{"formula": "In2AlGa3As4Sb2", "sg": "P1", "xc": "PBEsol", "remark": "doubtful: it relaxed to a cell whose proportions differ from the given one's by over 8%", "enthalpy of formation [eV per atom]": -0.2}
{"formula": "CaLaCo4", "sg": "F-43m", "case": "neutral La-on-Ca antisite, 24-atom cell", "xc": "r2SCAN+rVV10", "density of states within about 0.4 eV of the Fermi energy [states/eV per atom]": 0.896, "spin polarization P close to the Fermi level [%]": -60.99, "total spin moment per cell [Bohr magnetons]": 17.64, "maximum atom-resolved spin moment [Bohr magnetons]": 1.590}